Computed values

| compound | symmetry | case | functional | remark | result |
|---|---|---|---|---|---|
| PrFeOS2 | Pbcm | (111) surface | r²SCAN | may be polar | surface energy 1.03 J/m2 |
| Ho₄In₂O₉ | Cmc2₁, No. 36 | - | GGA-PBEsol | - | energy to lift an f electron into the empty bands, in the Hubbard-I limit 7.0 eV |
| MgCd3Te8 | R-3 | temperature: 300 | r²SCAN+rVV10 | - | lattice thermal conductivity along c at 300 K by the Boltzmann equation in r2SCAN 0.83 W/(m K) |
| AgCu₂P₇Sn | P2₁/m, No. 11 | temperature: 600, bands: hse06, carriers: electrons, doping: 19 | phonons at Γ and the response to a field (r²SCAN) | - | static permittivity, as AMSET was given it 17.7; polar phonon's effective energy 17 meV |
| AsCdPd₅ | P4/mmm, No. 123 | - | r²SCAN | - | volume 16.1 Å³/atom |
| ordered MgGaSbTe₀.₅Se₀.₅(111) | Pm, No. 6 | - | r²SCAN+rVV10 | - | surface energy 0.67 J/m2 |
| tungsten sulfide selenide(0001) | P-6, No. 174 | - | r²SCAN+rVV10 | - | surface energy 0.16 J/m2 |
| ordered ZnSb₀.₅As₀.₅ | Pca2₁, No. 29 | - | r²SCAN | - | net moment 0.00 μB/atom |
| BaLa₂Te₅Zn | I4/mcm, No. 140 | temperature: 300 | Boltzmann equation in r²SCAN | - | mean lattice thermal conductivity at 300 K by the Boltzmann equation in r2SCAN 0.42 W/(m K); lattice thermal conductivity in its worst direction at 300 K by the Boltzmann equation in r2SCAN 0.35 W/(m K); ratio of the best direction's lattice thermal conductivity to the worst's at 300 K by the Boltzmann equation in r2SCAN 1.29; mean width of the phonons, as a share of their frequency, at 300 K by the Boltzmann equation in r2SCAN 7.32 %; share of the lattice thermal conductivity that is tunnelling between modes at 300 K by the Boltzmann equation in r2SCAN 40.49 % |
| N₃ThV(010) | C2/c, No. 15 | - | r²SCAN | - | surface energy 1.35 J/m2 |
| Ba₃Ge₂N₆Na₄ | C2/m, No. 12 | - | HSE | - | calculated band gap 2.19 eV |
| NbTe₅ | Cmcm, No. 63 | - | vdW-DF-cx | - | density 6.75 g/cm³; energy above competing phases 65 meV/atom; states at Fermi level 0.55 per eV per atom |
| FeMn₃Y₂(01-12) | R-3m, No. 166 | - | r²SCAN | - | work function 3.29 eV |
| CaAl2Si2-type As₂BaCd₂ | - | - | r²SCAN+rVV10 | - | energy of formation -0.80 eV/atom |
| In₂N₄W | I-42d, No. 122 | - | HSE06 with spin-orbit coupling where it matters, averaged at 300 K, over all directions | - | mean hole mass in HSE06 2.05 mₑ |
| (NO)(PF6) | Pc | - | HSE | - | calculated least direct gap 4.67 eV |